rev-vdW-DF2//r²SCAN+rVV10 run on Ru(0001) with 8.9 F/nm² on the terrace, etch step *RuOF2 + *F → RuOF3(g) (the Ru is an adatom, and takes F from the terrace), surface area of 1.01 nm² per cell (remark: not checked against measurements) finished: surface reaction energy before product desorption = -0.22 eV
optB88-vdW//rev-vdW-DF2 run on Al(C2H5)2I(ads) → Al(C2H5)I(ads) + C2H5(ads) on Al3Ta(110) with Al termination (remark: this method puts whole depositions too far uphill) finished: ΔE_rxn (species adsorbed separately) = 0.18 eV
optB88-vdW//r²SCAN+rVV10 run on clean Mo(110), reaction Mo(MeCp)(CO)2(NO) → O* + C8H7MoNO2* (Mo(MeCp)(CO)2(NO) = dicarbonyl(methylcyclopentadienyl)(nitrosyl)molybdenum) at a full inhibitor layer of bis(dimethylamino)dimethylsilane (bound by SiMe2(NMe2)2 → SiC6H17N2* + ½ H2; 2.0 per nm²), less one molecule per cell,, A = 1.54 nm² per cell (remark: not checked against measurements) finished: energy change of reaction from isolated reactants to adsorbed products = -9.82 eV
r²SCAN+rVV10 run on amorphous HfO2 with 6.7 OH/nm², reaction O-[C3H9Si]* + Hf(MeCp)2Me2 → O-Hf(MeCp)2Me* + [C3H9Si]Me (Hf(MeCp)2Me2 = dimethylbis(methylcyclopentadienyl)hafnium) at a full inhibitor layer of (dimethylamino)trimethylsilane (bound by SiMe3(NMe2) + H* → SiC3H9* + C2H7N; 2.5 per nm²), less one molecule per cell,, A = 1.19 nm² per cell (remark: not checked against measurements; one patch of a glass that a learned potential made) finished: energy change of reaction from isolated reactants to adsorbed products = 0.04 eV, ΔE_rxn (separated reactants → separated products) = -1.05 eV
HSE06-D3(BJ)//r²SCAN+rVV10 run on amorphous SiO2 with 4.1 OH/nm², reaction O-[C4H12NSi]* + Ta(NMe2)5 → O-Ta(NMe2)4* + [C4H12NSi]NMe2 (Ta(NMe2)5 = pentakis(dimethylamido)tantalum) at a full inhibitor layer of bis(dimethylamino)dimethylsilane (bound by SiMe2(NMe2)2 + H* → SiC4H12N* + C2H7N; 2.1 per nm²), A = 1.45 nm² per cell (remark: not checked against measurements; one patch of a glass that a learned potential made; the slab has a lower form) finished: energy change of reaction from isolated reactants to adsorbed products = 1.27 eV, ΔE_rxn (separated reactants → separated products) = 0.26 eV
optB88-vdW//rev-vdW-DF2 run on elementary step Rh(CH2CHCH2)* + O* → Rh(CH2CHCH)* + OH* on Rh(111) (remark: this method puts whole depositions too far uphill) finished: ΔE_rxn (species adsorbed separately) = 0.16 eV
optB88-vdW//r²SCAN+rVV10 run on amorphous Si3N4 with 4.3 NH2 and 4.3 NH per 100 Å² of surface, reaction NH2* + CF3COOH → O2CCF3* + NH3, A = 1.16 nm² per cell (remark: not checked against measurements; its edge-sharing tetrahedra may be unusually reactive; one patch of a glass that a learned potential made; the slab has a lower form) finished: energy change of reaction from isolated reactants to adsorbed products = -1.35 eV, ΔE_rxn (separated reactants → separated products) = -0.83 eV, byproduct desorption energy, E_des = 0.53 eV
r²SCAN+rVV10//rev-vdW-DF2 run on Mo(NH3)Cl* → MoCl* + NH3* on the Mo/N-terminated β-Mo2N(001) surface (remark: this method puts whole depositions too far uphill; the program warned about an electronic state) finished: ΔE_rxn (species adsorbed separately) = -0.01 eV